Computed values

r²SCAN predicts that V on Os's site at the I2 stacking fault on (0001) in Os (P63/mmc) has a net atomic charge of V from Bader analysis, site nearest the fault plane of 1.26 e, a d_min(V–X) at the site nearest the fault plane, X = any neighboring atom of 2.666 Å, a vanadium Bader net charge away from the fault (bulk-like site) of 1.26 e, a V nearest-neighbour distance far from the fault plane of 2.661 Å and a ΔV_rel at a site remote from the fault plane of -0.8 Å3.